Computed values

[MACE-MPA-0 (machine-learned potential)] tetragonal zirconia: energy relative to the fluorite structure = -32.79 meV/atom
[WC] rutile HfO2 (P42/mnm): energy relative to the fluorite structure = -0.87 meV/atom